amorphous InGaZnO4 with a low mass density of 4.75 g cm⁻³, O atom (neighbours Ga at 1.91 Å (which has 3 O), Zn at 2.12 Å (4 O), In at 2.21 Å (4 O), In at 2.27 Å (5 O); 2.45 Å from the defect) at an O vacancy (charge +1; the missing O was bonded to 2 In and 1 Ga; nearest metals Ga at 1.7 Å, In at 2.0 Å, In at 2.3 Å, Ga at 3.3 Å and Zn at 3.8 Å) by LAK on r2SCAN geometries (remark: not checked against measurements; a learned potential made the glass; this form is never the stable one in HSE06) → ¹⁷O Fermi contact term -82.0 MHz, ¹⁷O hyperfine coupling Axx (smallest-magnitude principal value) -70.0 MHz, ¹⁷O hyperfine coupling Ayy (intermediate-magnitude principal value) -70.0 MHz, ¹⁷O hyperfine coupling Azz (largest-magnitude principal value) -106 MHz